Formula & Symmetry & System & Functional & Remark & Result \\
\hline
polar orthorhombic (Pca21) ZrO2 with La on 6.25% of the cation sites and compensating vacancies on 1.56% of the O sites & - & (111) film at +2% biaxial strain, one quasi-random Zr30La2O63 cell, single domain, axis 1 the long one and 3 along the polarization as counted from fluorite & DFT-LDA & not checked against measurements & e33 -1.70 C m⁻²; e31 -1.79 C m⁻²; e32 -2.04 C m⁻²; e15 -0.24 C m⁻²; e24 0.79 C m⁻² \\
native copper oxide modeled as Cu$_{2}$O(100) with 5.6 bridging OH nm⁻² & - & reaction RuCp2 → C10H9Ru* + H* (by C-H scission, and then H2O leaves to the gas, taking the surface's OH with it; RuCp2 = bis(cyclopentadienyl)ruthenium), 1.43 nm² surface unit cell & r2SCAN+rVV10 & - & QTAIM charge of the reacting Cu atom at the transition state 0.55 e; QTAIM charge of the reacting O atom at the transition state -1.17 e; QTAIM charge of the reacting C atom at the transition state -0.43 e; QTAIM charge of the reacting H atom at the transition state 0.42 e \\
diffusion of the Ni self-interstitial along the coincidence interface of Pnma NiSi(010) with two sheets of graphene & - & 4:21 coincidence cell, 12.6° rotation, graphene strained 2.4% and 1% & r2SCAN+rVV10 & the same calculation in r2SCAN missed its lab check; an idealized interface; a path might leave an antisite behind & energy barrier to migration along [100] 1.03 eV; energy barrier to migration along [00-1] 1.03 eV; lowest-direction migration energy relative to bulk -1.04 eV; migration barrier in the easiest direction minus the bulk's, plus the segregation energy -2.33 eV \\
PtGe2 & Pnnm & r2SCAN structure, axes c < a < b & LAK & - & ballistic conductance per unit area across the (111) plane 0.414 ×10¹⁵ S/m² \\